DFT results

orthorhombic La3ReO8 (space group Cmcm, no. 63) by GGA-PBE -> formation energy per atom -2.82 eV/atom
trigonal ScBN2 (space group P3m1, no. 156) by GGA-PBE -> formation energy per atom -0.69 eV/atom
monoclinic Ni3Cu3Sn2 (space group Pm, no. 6) by LDA -> formation energy per atom -0.13 eV/atom
rhombohedral Ti2Nb2MoC5 (space group R-3m, no. 166) by GGA-PBE -> formation energy per atom -0.60 eV/atom
tetragonal PbTi2SnS6 (space group P4/mmm, no. 123) by MACE-MPA-0 (machine-learned potential) -> formation energy per atom -0.73 eV/atom
BiRuAl2O6 (space group R3) by AM05 -> formation energy per atom -1.84 eV/atom
cubic ordered K0.5Rb0.5CdF3 (space group Fm-3m, no. 225) by rSCAN (remark: doubtful: it includes the strain energy of another functional's geometry) -> formation energy per atom -2.69 eV/atom
monoclinic Pb3ZrTi2O9 (space group Pm, no. 6) by GGA-PBEsol -> formation energy per atom -2.45 eV/atom
trigonal SrGeTeS6 (space group P-31c, no. 163) by GGA-PBE -> formation energy per atom -0.34 eV/atom
tetragonal ordered Hf0.25Zr0.25Ti0.5O2 (space group P422, no. 89) by GGA-PBE (remark: doubtful: it includes the strain energy of another functional's geometry) -> formation energy per atom -3.23 eV/atom
rhombohedral SnPbSSe (space group R3m, no. 160) by LDA -> formation energy per atom -0.49 eV/atom
HfGeO4 (space group R-3m) by LAK -> formation energy per atom -2.45 eV/atom
tetragonal HfAu2 (space group I4/mmm, no. 139) by LDA (remark: doubtful: it includes the strain energy of another functional's geometry) -> formation energy per atom -0.60 eV/atom
trigonal ScLuGa2O6 (space group P-3m1, no. 164) by WC (remark: doubtful: it includes the strain energy of another functional's geometry) -> formation energy per atom -2.83 eV/atom
cubic FePtPd2 (space group F-43m, no. 216) by SevenNet-0 (machine-learned potential) -> formation energy per atom -0.08 eV/atom
orthorhombic ordered LiGa0.5Al1.5 (space group Pmmm, no. 47) by PBE+D3(BJ) -> formation energy per atom 0.12 eV/atom
orthorhombic BaTi2Cr2O9 (space group Pmmn, no. 59) by PBE+U -> formation energy per atom -2.85 eV/atom
trigonal InAl5N5Sb (space group P3m1, no. 156) by GGA-PBEsol -> formation energy per atom -0.89 eV/atom
tetragonal ordered Zn0.5Hg0.5Cl2 (space group P-4m2, no. 115) by PET-OMat-S+D3(BJ) (machine-learned potential) -> formation energy per atom -1.07 eV/atom
tetragonal LuAu2B2C (space group I4/mmm, no. 139) by PET-OMat-S (machine-learned potential) -> formation energy per atom -0.08 eV/atom
tetragonal CoNiAl2 (space group P4/mmm, no. 123) by GGA-PBE -> formation energy per atom -0.62 eV/atom
tetragonal Al6P5As (space group P-4m2, no. 115) by GGA-PBEsol -> formation energy per atom -0.55 eV/atom
tetragonal Pb2TiTaO6 (space group P4/mmm, no. 123) by GGA-PBEsol -> formation energy per atom -2.31 eV/atom
orthorhombic Pb3ZrSn2O9 (space group Amm2, no. 38) by SevenNet-l3i5 (machine-learned potential) -> formation energy per atom -1.73 eV/atom